First-principles data

Formula, Case, Theory, Remark, Result
I in place of one Si atom 5.6 Å below the Si-terminated ZrSi2(021) surface, axes c < a < b, RPBE on rescaled rev-vdW-DF2 geometries, the same calculation in rev-vdW-DF2 missed its lab check on pure metals, E_f(I_Si) vs. HI(g) − 0.5 H2(g) and solid Si 3.54 eV
Hf_W in a-W2N, site average, PBEsol on r2SCAN geometries, not checked against measurements; a learned potential made the glass, E_sub (vs. bulk Hf and bulk W) -0.70 eV
one Ru atom filling a single Cu vacancy 1.0 Å beneath the Al-terminated (001) facet of CuAl2 (θ), -, rev-vdW-DF2, this method missed its lab check on pure metals, substitutional energy of Ru at the Cu site (μ_Ru and μ_Cu from the pure solids) -1.10 eV; E_segr from a like site at 3.5 Å depth to this site (negative if exothermic) -0.14 eV
single nickel atom substituted into the copper lattice 4.1 Å beneath the (111) face, -, rev-vdW-DF2, this method missed its lab check on pure metals, substitution energy relative to bulk Cu and ferromagnetic bulk Ni -0.07 eV
Cl in place of one Si atom 4.5 Å below the Si-terminated CoSi2(111) surface, -, BEEF-vdW on rescaled rev-vdW-DF2 geometries, the same calculation in rev-vdW-DF2 missed its lab check on pure metals; the thin clean slab is slightly more stable with its upper planes slid, E_f(Cl_Si) vs. HCl(g) − 0.5 H2(g) and solid Si 3.30 eV; E_segr from a like site at 6.1 Å depth to this site (negative if exothermic) -0.03 eV
S in place of one Rh atom 1.2 Å below the Rh(110) surface, S relaxes off the site, r2SCAN+rVV10 on rescaled rev-vdW-DF2 geometries, the same calculation in rev-vdW-DF2 missed its lab check on pure metals, E_f(S_Rh) referenced to H2S(g) − H2(g) and solid Rh -1.60 eV; E_segr from a like site at 5.2 Å depth to this site (negative if exothermic) -2.53 eV
B in place of one Ti atom 4.0 Å below the Al-terminated Al3Ti(110) surface, B relaxes off the site, r2SCAN+rVV10 on rescaled rev-vdW-DF2 geometries, the same calculation in rev-vdW-DF2 missed its lab check on pure metals, "substitutional incorporation energy (B source: gaseous BH3 minus 3/2 H2, Ti sink: crystalline Ti) 2.51 eV"
N in place of one Ti atom 4.2 Å below the TiN(100) surface, nitrogen relaxes away from the ideal site, BEEF-vdW on rescaled rev-vdW-DF2 geometries, "the same calculation in rev-vdW-DF2 missed its lab check on pure metals; run without spin, though it may be magnetic", "substitutional incorporation energy (N source: gaseous NH3 minus 3/2 H2, Ti sink: crystalline Ti) 7.33 eV"
Mg substituting for one Al atom at a depth of 2.2 Å in Al/Rh-terminated RhAl(110), -, rev-vdW-DF2, this method missed its lab check on pure metals, substitutional energy of Mg at the Al site (μ_Mg and μ_Al from the pure solids) 0.99 eV; E_segr from a like site at 4.3 Å depth to this site (negative if exothermic) 0.21 eV
one Ga dopant at a first-layer Nb lattice site of the Nb(110) slab, -, r2SCAN+rVV10 on rescaled rev-vdW-DF2 geometries, the same calculation in rev-vdW-DF2 missed its lab check on pure metals, "substitutional incorporation energy (Ga source: gaseous GaH3 minus 3/2 H2, Nb sink: crystalline Nb) -2.83 eV; E_segr from a like site at 4.6 Å depth to this site (negative if exothermic) -0.38 eV"
single germanium atom substituted into the molybdenum lattice 0.7 Å beneath the (111) face, -, rev-vdW-DF2, this method missed its lab check on pure metals, substitutional energy of Ge at the Mo site (μ_Ge and μ_Mo from the pure solids) -0.94 eV; E_segr from a like site at 5.2 Å depth to this site (negative if exothermic) -1.36 eV
substitutional H on one Al site 1.1 Å below the Al-terminated Al3Ta(110) surface, "H sits at the side of the vacancy, whose formation is included", rev-vdW-DF2, this method missed its lab check on pure metals, "substitution energy (H taken from gaseous ½ H2, Al returned to solid Al) 1.74 eV; E_segr from a like site at 4.0 Å depth to this site (negative if exothermic) -0.01 eV"
substitutional Hf on one Si site 1.4 Å below the Si-terminated NiSi2(111) surface, -, BEEF-vdW on rescaled rev-vdW-DF2 geometries, the same calculation in rev-vdW-DF2 missed its lab check on pure metals, substitutional energy of Hf at the Si site (μ_Hf and μ_Si from the pure solids) 0.65 eV; E_segr from a like site at 4.6 Å depth to this site (negative if exothermic) 0.56 eV
Ge substituting for one Co atom at a depth of 4.1 Å in Al/Co-terminated CoAl(110), -, RPBE on rescaled rev-vdW-DF2 geometries, the same calculation in rev-vdW-DF2 missed its lab check on pure metals, incorporation energy of Ge in place of Co with respect to crystalline Ge and ferromagnetic crystalline Co 2.61 eV
S in place of one Sc atom 4.9 Å below the Al/Sc-terminated Al3Sc(111) surface, S relaxes off the site, BEEF-vdW on rescaled rev-vdW-DF2 geometries, the same calculation in rev-vdW-DF2 missed its lab check on pure metals, E_f(S_Sc) referenced to H2S(g) − H2(g) and solid Sc 2.64 eV
Hf in place of one Ir atom 3.5 Å below the Si-terminated IrSi(011) surface, axes b < a < c, r2SCAN+rVV10 on rescaled rev-vdW-DF2 geometries, "the same calculation in rev-vdW-DF2 missed its lab check on pure metals; a whole plane shifted sideways, so it may depend on the slab's size", substitutional energy of Hf at the Ir site (μ_Hf and μ_Ir from the pure solids) 0.05 eV
Mo substituting for one Si atom at a depth of 4.4 Å in Co/Si-terminated CoSi(100), -, BEEF-vdW on rescaled rev-vdW-DF2 geometries, the same calculation in rev-vdW-DF2 missed its lab check on pure metals; the clean slab may be magnetic, substitutional energy of Mo at the Si site (μ_Mo and μ_Si from the pure solids) 2.07 eV
substitutional I on one Al site 2.8 Å below the Al-terminated RuAl(100) surface, -, rev-vdW-DF2, this method missed its lab check on pure metals, E_f(I_Al) vs. HI(g) − 0.5 H2(g) and solid Al 3.52 eV; E_segr from a like site at 5.8 Å depth to this site (negative if exothermic) 0.47 eV
In in place of one Al atom 4.7 Å below the Al(111) surface, -, BEEF-vdW on rescaled rev-vdW-DF2 geometries, the same calculation in rev-vdW-DF2 missed its lab check on pure metals, "substitutional incorporation energy (In source: gaseous InH3 minus 3/2 H2, Al sink: crystalline Al) -1.10 eV"
Cl substituting for one Ti atom 4.2 Å beneath the Si-terminated (021) surface of C49-TiSi2, "axes a < c < b, Cl relaxes off the site", BEEF-vdW on rescaled rev-vdW-DF2 geometries, the same calculation in rev-vdW-DF2 missed its lab check on pure metals; the real surface would probably be partly covered by its own adatoms, E_f(Cl_Ti) vs. HCl(g) − 0.5 H2(g) and solid Ti 6.56 eV
O in place of one Si atom 5.1 Å below the Si-terminated PtSi(011) surface, "axes b < a < c, O relaxes off the site", r2SCAN+rVV10 on rescaled rev-vdW-DF2 geometries, the same calculation in rev-vdW-DF2 missed its lab check on pure metals, E_f(O_Si) referenced to H2O(g) − H2(g) and solid Si 2.94 eV
single antimony atom substituted into the palladium lattice 2.3 Å beneath the (111) face, -, RPBE on rescaled rev-vdW-DF2 geometries, the same calculation in rev-vdW-DF2 missed its lab check on pure metals, "substitutional incorporation energy (Sb source: gaseous SbH3 minus 3/2 H2, Pd sink: crystalline Pd) -3.02 eV; E_segr from a like site at 4.5 Å depth to this site (negative if exothermic) -0.10 eV"
Si in place of one Al atom 2.2 Å below the Al/Ir-terminated IrAl(110) surface, -, r2SCAN+rVV10 on rescaled rev-vdW-DF2 geometries, the same calculation in rev-vdW-DF2 missed its lab check on pure metals, substitutional energy of Si at the Al site (μ_Si and μ_Al from the pure solids) 0.69 eV; E_segr from a like site at 4.4 Å depth to this site (negative if exothermic) -0.39 eV
single manganese atom substituted into the tungsten lattice 2.2 Å beneath the (110) face, -, RPBE on rescaled rev-vdW-DF2 geometries, the same calculation in rev-vdW-DF2 missed its lab check on pure metals, substitutional formation energy referenced to a free Mn atom and solid W -2.76 eV; E_segr from a like site at 4.4 Å depth to this site (negative if exothermic) -0.06 eV
Pt in place of one Si atom 1.9 Å below the Si-terminated TaSi2(10-12) surface, -, rev-vdW-DF2, this method missed its lab check on pure metals, substitutional energy of Pt at the Si site (μ_Pt and μ_Si from the pure solids) 0.58 eV; E_segr from a like site at 4.2 Å depth to this site (negative if exothermic) -0.34 eV
one Rh atom filling a single Mo vacancy 5.0 Å beneath the Si-terminated (112) facet of tetragonal-phase MoSi2, -, BEEF-vdW on rescaled rev-vdW-DF2 geometries, the same calculation in rev-vdW-DF2 missed its lab check on pure metals, substitutional energy of Rh at the Mo site (μ_Rh and μ_Mo from the pure solids) 0.50 eV
F substituting for one Ni atom at a depth of 5.0 Å in Ni/Si-terminated NiSi(010), "F relaxes to an off-site position, axes chosen so that b < a < c", RPBE on rescaled rev-vdW-DF2 geometries, the same calculation in rev-vdW-DF2 missed its lab check on pure metals, substitution energy with F referenced to HF(g) − ½ H2(g) and Ni to ferromagnetic bulk Ni 3.63 eV
Hf_W in a-WN, site average, PBEsol on r2SCAN geometries, not checked against measurements; a learned potential made the glass, E_sub (vs. bulk Hf and bulk W) -2.38 eV
single hafnium atom substituted into the iridium lattice 4.4 Å beneath the (111) face, -, RPBE on rescaled rev-vdW-DF2 geometries, the same calculation in rev-vdW-DF2 missed its lab check on pure metals, substitutional energy of Hf at the Ir site (μ_Hf and μ_Ir from the pure solids) -2.35 eV
Mg filling a single Ni vacancy 4.4 Å beneath the δ-Ni2Si(100) surface with Ni termination, axes chosen so that b < a < c, RPBE on rescaled rev-vdW-DF2 geometries, the same calculation in rev-vdW-DF2 missed its lab check on pure metals; the clean slab may be magnetic, incorporation energy of Mg in place of Ni with respect to crystalline Mg and ferromagnetic crystalline Ni 0.95 eV
Ge in place of one Si atom in the top plane of the Si-terminated MnP-type RhSi(011) surface, axes b < a < c, rev-vdW-DF2, this method missed its lab check on pure metals, substitutional energy of Ge at the Si site (μ_Ge and μ_Si from the pure solids) 0.16 eV; E_segr from a like site at 4.2 Å depth to this site (negative if exothermic) -0.47 eV
Ni in place of one Pt atom 2.3 Å below the Pt(111) surface, -, r2SCAN+rVV10 on rescaled rev-vdW-DF2 geometries, "the same calculation in rev-vdW-DF2 missed its lab check on pure metals; magnetic, but relaxed without spin", substitution energy relative to bulk Pt and ferromagnetic bulk Ni -0.21 eV